compound, case, functional, remark, "average Bader charge, before surface modification, on surface Zn atoms that receive 1 added F [e]", "mean Bader charge of surface Zn bonded to 1 added F, after modification [e]", "initial mean bond distance to back-bonded O neighbors, intact bonds, for surface Zn that takes up 1 added F [Å]", "mean bond distance from surface Zn carrying 1 added F to its back-bonded O neighbors, intact bonds, after modification [Å]"
"F-substituted, OH-terminated amorphous InGaZnO4 (rearranged, 5.2 OH nm⁻² replaced)", 1.16 nm² cell, r2SCAN+rVV10, one patch of a glass that a learned potential made, 1.34, 1.37, 2.017, 2.003